Relaxed structures from a DFT study of these cases:
- a 2-atom W cluster on bare GaAs(110)
- a single W adatom on bare GaAs(110)
- a 3-atom W cluster on bare GaAs(110)

They can include metastable forms and reference structures, such as a clean host or a free molecule. Learned potentials proposed many of the starting structures, and made any amorphous part.

A slab (As30Ga30W), relaxed in r2SCAN+rVV10 with the first 24 atoms held:
61
Lattice="11.9803 0 0 0 11.2952 0 0 0 27" pbc="T T F"
As 1.997 1.584 2
As 5.99 1.584 2
As 9.984 1.584 2
As 1.997 7.231 2
As 5.99 7.231 2
As 9.984 7.231 2
Ga 0 0.396 2.671
Ga 3.993 0.396 2.671
Ga 7.987 0.396 2.671
Ga 0 6.044 2.671
Ga 3.993 6.044 2.671
Ga 7.987 6.044 2.671
Ga 1.997 2.787 4.159
Ga 5.99 2.787 4.159
Ga 9.984 2.787 4.159
As 0 4.21 4.238
As 3.993 4.21 4.238
As 7.987 4.21 4.238
Ga 1.997 8.434 4.159
Ga 5.99 8.434 4.159
Ga 9.984 8.434 4.159
As 0 9.858 4.238
As 3.993 9.858 4.238
As 7.987 9.858 4.238
As 5.997 6.979 6.149
Ga -0.001 0.022 6.231
As 5.987 1.428 6.223
Ga 3.981 5.61 6.25
Ga 11.974 5.748 6.185
Ga 4.012 11.272 6.236
Ga 7.969 11.277 6.232
As 2.007 1.437 6.263
As 9.972 1.438 6.253
Ga 7.996 5.597 6.253
As 2.027 7.134 6.264
As 9.943 7.132 6.26
As 11.959 4.336 8.157
Ga 5.993 8.295 8.184
As 4.124 9.868 8.231
Ga 1.942 2.912 8.266
Ga 10.006 2.886 8.273
As 4.047 4.174 8.258
As 7.914 4.162 8.262
As 0.002 9.907 8.256
As 7.87 9.905 8.252
Ga 2.053 8.504 8.366
Ga 9.93 8.498 8.362
Ga 5.976 2.562 8.478
W 5.882 0.167 9.455
Ga 11.958 0.45 9.804
Ga 3.996 6.046 9.779
Ga 7.979 6.034 9.782
Ga 11.977 6.12 9.782
Ga 8.183 0.823 9.86
Ga 3.681 0.98 9.982
As 5.992 7.243 10.43
As 10.158 1.835 10.534
As 2.017 7.253 10.488
As 9.955 7.252 10.485
As 1.674 1.957 10.572
As 5.957 0.233 11.699

A slab (As30Ga30W), relaxed in PBEsol with the first 24 atoms held:
61
Lattice="11.9803 0 0 0 11.2952 0 0 0 27" pbc="T T F"
As 1.997 1.584 2
As 5.99 1.584 2
As 9.984 1.584 2
As 1.997 7.231 2
As 5.99 7.231 2
As 9.984 7.231 2
Ga 0 0.396 2.671
Ga 3.993 0.396 2.671
Ga 7.987 0.396 2.671
Ga 0 6.044 2.671
Ga 3.993 6.044 2.671
Ga 7.987 6.044 2.671
Ga 1.997 2.787 4.159
Ga 5.99 2.787 4.159
Ga 9.984 2.787 4.159
As 0 4.21 4.238
As 3.993 4.21 4.238
As 7.987 4.21 4.238
Ga 1.997 8.434 4.159
Ga 5.99 8.434 4.159
Ga 9.984 8.434 4.159
As 0 9.858 4.238
As 3.993 9.858 4.238
As 7.987 9.858 4.238
As 5.999 6.964 6.137
Ga 0 0.029 6.229
As 5.989 1.436 6.238
Ga 3.975 5.612 6.249
Ga 11.977 5.766 6.182
Ga 4.015 11.274 6.245
Ga 7.969 11.278 6.242
As 2.012 1.444 6.268
As 9.971 1.446 6.263
Ga 8.008 5.6 6.252
As 2.034 7.147 6.27
As 9.941 7.148 6.268
As 11.968 4.355 8.16
Ga 5.997 8.265 8.179
As 0.004 9.901 8.247
As 4.152 9.87 8.247
Ga 1.94 2.914 8.278
Ga 10.025 2.892 8.288
As 4.046 4.186 8.263
As 7.928 4.176 8.268
As 7.84 9.906 8.268
Ga 2.065 8.509 8.378
Ga 9.919 8.508 8.377
Ga 5.986 2.608 8.477
W 5.916 0.204 9.37
Ga 11.973 0.453 9.783
Ga 8.206 0.901 9.826
Ga 3.997 6.065 9.782
Ga 7.979 6.057 9.785
Ga 11.979 6.149 9.781
Ga 3.695 1.009 9.904
As 2.021 7.276 10.512
As 5.992 7.266 10.452
As 9.953 7.275 10.51
As 10.203 1.862 10.559
As 1.68 1.955 10.583
As 5.965 0.248 11.621

A slab (As30Ga30W), relaxed in rev-vdW-DF2 with the first 24 atoms held:
61
Lattice="11.9803 0 0 0 11.2952 0 0 0 27" pbc="T T F"
As 1.997 1.584 2
As 5.99 1.584 2
As 9.984 1.584 2
As 1.997 7.231 2
As 5.99 7.231 2
As 9.984 7.231 2
Ga 0 0.396 2.671
Ga 3.993 0.396 2.671
Ga 7.987 0.396 2.671
Ga 0 6.044 2.671
Ga 3.993 6.044 2.671
Ga 7.987 6.044 2.671
Ga 1.997 2.787 4.159
Ga 5.99 2.787 4.159
Ga 9.984 2.787 4.159
As 0 4.21 4.238
As 3.993 4.21 4.238
As 7.987 4.21 4.238
Ga 1.997 8.434 4.159
Ga 5.99 8.434 4.159
Ga 9.984 8.434 4.159
As 0 9.858 4.238
As 3.993 9.858 4.238
As 7.987 9.858 4.238
Ga 11.975 5.76 6.218
As 5.998 6.963 6.169
Ga 0.001 0.019 6.271
As 2.014 1.447 6.308
As 9.969 1.448 6.3
As 5.99 1.453 6.276
Ga 3.974 5.593 6.292
Ga 8.008 5.579 6.296
As 2.035 7.156 6.316
As 9.937 7.157 6.314
Ga 4.024 11.263 6.28
Ga 7.962 11.267 6.279
As 11.965 4.363 8.224
Ga 5.998 8.245 8.242
As 4.061 4.179 8.341
As 7.909 4.167 8.348
As 0.005 9.921 8.337
As 4.156 9.875 8.316
As 7.834 9.914 8.339
Ga 1.944 2.908 8.355
Ga 10.017 2.884 8.361
Ga 2.065 8.5 8.474
Ga 9.919 8.502 8.473
Ga 5.979 2.537 8.588
W 5.9 0.127 9.604
Ga 11.974 0.452 9.949
Ga 3.998 6.04 9.925
Ga 7.978 6.03 9.929
Ga 11.978 6.123 9.922
Ga 8.19 0.877 10.049
Ga 3.696 1.004 10.155
As 5.992 7.285 10.572
As 10.195 1.91 10.69
As 1.67 2.024 10.723
As 2.021 7.284 10.655
As 9.952 7.285 10.652
As 5.964 0.124 11.871
